r²SCAN+rVV10//rev-vdW-DF2 run on gaseous GaC12H33OSi3 in the saturated vapor over solid Ga2(C4H11OSi)2(CH2SiMe3)4 (C4H11OSi has SMILES C[Si](C)(C)C[O-], CH2SiMe3 has SMILES C[Si](C)(C)[CH2-]), molecular crystal, space group P-1, 2 formula units per primitive cell (remark: the same calculation in rev-vdW-DF2 missed its lab check on differences between like compounds; melting and decomposition are ignored) finished: mol. frac. at temp. where VP is 1 Torr = 0.00064
rev-vdW-DF2 run on gaseous Be2Cl4 in the saturated vapor over solid BeCl2, framework-type crystal in I41/acd with 16 f.u./primitive cell (remark: this method missed its lab check on differences between like compounds; melting and decomposition are ignored; this functional's sublimation energies depend on the pseudopotentials) finished: mol. frac. at temp. where VP is 1 Torr = 0.13
PBE0-D4//rev-vdW-DF2 run on gaseous TiC20H40O5 in the saturated vapor over solid Ti2(thd)2(OiPr)6, molecular crystal, P-1 symmetry, 1 formula unit per primitive cell, putative structure isotypic with the Hf analogue, ordered stand-in for a disordered structure (remark: the same calculation in rev-vdW-DF2 missed its lab check on differences between like compounds; melting and decomposition are ignored; this method overstates metal-organics' vapor pressures, on average over tenfold; a very soft mode may overstate the entropy and pressure) finished: mol. frac. at temp. where VP is 1 Torr = 1